Crystal, Case, Method, Remark, "Lowest single-hop barrier (charge -1, Cl moves to another place) [eV]"
interstitial Cl in amorphous Ga-Zn oxide (Ga:Zn = 5:1), mean over sites, HSE06 (relaxed in HSE06), a learned potential made the glass; not checked against measurements; a lower hop is often missed; one hop doesn't show how mobile it is, 1.24